Computed values

## Cu2SiTe4 (P-42m), substitutional Ag on the Cu site, 1/8 substitution
r²SCAN results
substitution energy E_sub: 0.2 eV

## In2Ga4BP7 (Cm), substitutional Si on the In site (site 2 of 2), 1/4 substitution
HSE results
remark: doubtful: it includes the strain energy of another functional's geometry
substitution energy E_sub: 0.9 eV

## Cu2CdGeS3Te (Cm), substitutional As on the S site (site 1 of 2), 1/12 substitution
LDA results
remark: doubtful: it includes the strain energy of another functional's geometry
substitution energy E_sub: 1.6 eV

## Mg2YAu2 (I4/mmm), substitutional Ga on the Au site, 1/10 substitution
GGA-PBEsol results
substitution energy E_sub: 0.5 eV

## Pd4Ag (C2/m), substitutional In on the Pd site (next to 4 Ag and 8 Pd), 1/28 substitution
r²SCAN results
substitution energy E_sub: -1.9 eV

## Ti2V5W5 (P3m1), substitutional Mn on the vanadium site (next to 2 Ti, 3 V and 9 W), 1/15 substitution
SevenNet-l3i5 (machine-learned potential) results
substitution energy E_sub: -0.1 eV

## Nb2CuCS2 (P3m1), Sn substituting for Nb (3-fold site), 1 in 8
SevenNet-l3i5 (machine-learned potential) results
substitution energy E_sub: 3.9 eV

## WRh3 (P63/mmc), substitutional In on the W site, 1/6 substitution
r2SCAN+SOC results
remark: doubtful: it includes the strain energy of another functional's geometry
substitution energy E_sub: 0.1 eV

## K2BaThS4 (P2/m), substitutional Cl on the S site (next to 2 Ba, 3 K and 1 Th), 1/16 substitution
r2SCAN+D4 results
substitution energy E_sub: 0.3 eV

## wurtzite gallium(III) arsenide, substitutional Sb on the Ga site, 1/18 substitution
r2SCAN+D3(BJ) results
remark: doubtful: it includes the strain energy of another functional's geometry
substitution energy E_sub: 2.7 eV

## strontium yttrium oxide (Cmcm), substitutional Na on the Sr site, 1/4 substitution
MACE-MPA-0 (machine-learned potential) results
substitution energy E_sub: 3.0 eV

## Pd2AgZn (Fm-3m), substitutional Fe on the Pd site, 1/16 substitution
HSE results
substitution energy E_sub: 1.5 eV

## TaNb2C3 (C2/m), substitutional O on the C site (site 1 of 2), 1/18 substitution
r2SCAN+rVV10 results
remark: doubtful
substitution energy E_sub: -2.9 eV

## Sn2GeSi2 (P1), Ga substituting for Sn (site 2 of 4), 1 in 12
PET-OMAD-S+D3(BJ) (machine-learned potential) results
substitution energy E_sub: 0.0 eV

## ZnSn2 (Fm-3m), substitutional Li on the Zn site, 1/8 substitution
HSE results
remark: doubtful
substitution energy E_sub: -0.7 eV

## SrBi2O4 (C2/m), substitutional Ca on the Sr site, 1/4 substitution
rev-vdW-DF2 results
remark: doubtful: it includes the strain energy of another functional's geometry
substitution energy E_sub: 0.1 eV

## Ga3AlNP3 (Pmm2), substitutional In on the Al site, 1/4 substitution
r²SCAN results
substitution energy E_sub: 1.1 eV

## Cd2Hg3Zn2Te7 (Cm), substitutional Bi on the Te site (site 3 of 7), 1/21 substitution
AM05 results
remark: doubtful: it includes the strain energy of another functional's geometry
substitution energy E_sub: 1.5 eV

## In3Ga3Al2P8 (P222), substitutional B on the Al site, 1/4 substitution
GGA-PBEsol results
substitution energy E_sub: 1.6 eV

## Ga6As5Sb (Pmm2), substitutional Sn on the As site (site 2 of 3), 1/20 substitution
GGA-PBEsol results
remark: doubtful
substitution energy E_sub: 1.3 eV

## La2Pd3ZnSn4 (C222), Ge substituting for Sn (site 1 of 3), 1 in 12
HSE results
substitution energy E_sub: 0.2 eV

## Ba3Mg2Al7 (R-3m), substitutional Cd on the Al site (6-fold site), 1/28 substitution
r²SCAN results
substitution energy E_sub: 0.0 eV

## TiCu2Al4 (R3m), substitutional Mo on the Ti site, 1/4 substitution
GGA-PBEsol results
substitution energy E_sub: 0.1 eV

## 6R-TaS2 (R3m), Te substituting for S (site 1 of 4), 1 in 16
PBEsol+D3(BJ) results
remark: doubtful: the cells may differ in a second way, such as a distortion that only some of them made, so their differences needn't come from the stated change
substitution energy E_sub: 1.4 eV